DFT results

1. H interstitial at the SiO₂/Si₀.₅Ge₀.₅(001) interface (Si₀.₅Ge₀.₅ strained to Si), d = 5.4 Å from interface 1 into a-SiO₂, bonding: 1 O (q = +1), 1 Si (q = -1): TASK (remark: one site in one model; one charge is only metastable; its depth differs with its charge; the same calculation in HSE06 missed its lab check) 0/-1 trap level above the Si₀.₅Ge₀.₅ valence band edge -0.18 eV
2. amorphous In-Ga oxide (In:Ga = 1:1), Ga atom (bonded to 4 O; 3.90 Å from the defect) at an O vacancy holding one H (charge +1; as H on metal; the missing O was bonded to 1 In and 2 Ga; nearest metals Ga at 1.6 Å, In at 2.1 Å, Ga at 2.1 Å, In at 3.5 Å and Ga at 3.7 Å): r2SCAN meta-GGA (remark: such values missed their lab check; a learned potential made the glass) gallium-71 quadrupolar coupling C_Q -12.4 MHz, quadrupolar asymmetry parameter η_Q 0.43
3. 4H-SiC, vanadium on the Si site paired with F on the C site, 4H polytype, charge 0, spin 1, on the hexagonal site of Si and the quasi-cubic site of C, about Cs symmetry, nucleus: C with 3 Si at 1.85 to 1.86 Å and 1 V at 1.99 Å, 1.99 Å from the atom with the most spin: r2SCAN on HSE06 geometries (remark: in a test radical the isotropic part was over 25% off the all-electron value) carbon-13 contact hyperfine coupling -13.1 MHz, b(¹³C) (where A∥ = a + 2b) -0.73 MHz
4. amorphous In-Ga-Zn oxide (In:Ga:Zn = 1:4:1), Ga atom (bonded to 5 O; 3.44 Å from the defect) at an O vacancy (charge +2; the missing O was bonded to 1 In and 2 Ga; nearest metals Ga at 2.6 Å, In at 2.6 Å, Ga at 2.8 Å, Ga at 3.0 Å and Ga at 3.2 Å): r2SCAN meta-GGA (remark: not checked against measurements; a learned potential made the glass; without the cell's charged background, about 0.2 eV higher per unit of positive charge; with the core hole its sign may differ) ΔE_B(Ga 1s, initial state) with respect to the pristine-film Ga average -0.20 eV, initial-state Ga 1s core-level binding energy shift relative to the same atom in the defect-free structure 0.16 eV
5. substrate-free Hf₀.₅Zr₀.₅O₂ film with a thickness of 8 cation layers, cut parallel to the (101) plane of the polar Pca21 crystal, polar axis c, Hf and Zr in alternate planes, with 1 × (3 O replaced by 2 N) on each face per 37 Å² cell, faces named by its polarization as cut: r2SCAN on r2SCAN+rVV10 geometries (remark: not checked against measurements) E_rel of the parent crystal (reference: bulk monoclinic P21/c) 54.6 meV per cation
6. inward diffusion of H at the Mo(110) surface, the most weakly bound atom of an adsorbed layer of 10.7 H atoms/nm² (6 per cell), with the others left on the surface, from its most stable site on the surface to that up to 2.15 Å deep, no tunneling: RPBE + harmonic transition-state theory on rescaled rev-vdW-DF2 geometries and vibrations (remark: not checked against measurements; rough, as the saddle is mainly a motion of other atoms; the saddle leads to a state with another adatom moved) base-10 logarithm of the rate constant in s⁻¹ at 200 °C 1.1, base-10 logarithm of the rate constant in s⁻¹ at 300 °C 3.2, base-10 logarithm of the rate constant in s⁻¹ at 400 °C 4.7
7. zinc-blende ZnS in No. 216, vacant S site, total spin moment of 1 μB in the +1 charge state and 0 μB in the 0 charge state: HISS + one-dimensional multiphonon theory with HSE06 coupling (remark: one charge is never the lowest (negative U); one vibration describes it poorly; other routes probably dominate; such values missed their lab check badly, and real capture can be far faster) σ_n(T = 300 K) for direct multiphonon capture of an electron at a defect of charge +1 1.2e-16 cm²
8. N substituting for O near the interface of Al₂O₃ on GaN(0001), 1.1 Å into the amorphous Al2O3 from interface 2, the N face, (000-1), of GaN against Al2O3, at a site bonded to 3 Al, Fermi level at the VBM of GaN, against N2 molecules and O2 molecules: HISS (remark: one site in one model; not checked against measurements) defect formation energy in charge state +1 4.06 eV, defect formation energy in charge state 0 4.91 eV, defect formation energy in charge state -1 7.24 eV